{"formula": "NiSnF6", "sg": "#148", "case": "external pressure of 2.5 GPa", "xc": "r2SCAN", "magnetic moment [μB/atom]": 0.2}
{"formula": "elpasolite Cs2NaLuBr6", "sg": "Fm-3m", "xc": "HSE06", "heat of formation [eV per atom]": -2.0}